Simulation summary

When the initial uptake of bis(ethylbenzene)molybdenum after the inhibitor aniline (100 Pa; a layer with a one-molecule gap in each cell wherever it stays) on bare W(110) versus amorphous Si3N4 with 4.3 NH2 and 4.3 NH per nm² (precursor at 10 Pa) is calculated with transition-state theory on r2SCAN+rVV10 (no better than guessing on published processes) (remark: this method missed its lab check on sticking probabilities; first steps on ideal surfaces, not a film's selectivity; one patch of a glass that a learned potential made; the slab has a lower form; this approach missed its lab check on selectivity; uptake on Si3N4 is rough; uptake on W(110) may be too high), the log10(R_W(110)/R_Si$_3$N$_4$) for uptake at 150 °C is 18.2, the log10(R_W(110)/R_Si$_3$N$_4$) for uptake at 250 °C is 16.1 and the log10(R_W(110)/R_Si$_3$N$_4$) for uptake at 350 °C is 14.6.